Computed values

tetragonal ordered Ta0.5Nb0.5Co3 (space group P4/mmm), +1% uniaxial strain along [100] | DFT (PBEsol) | cell volume per atom: 12 Å³ per atom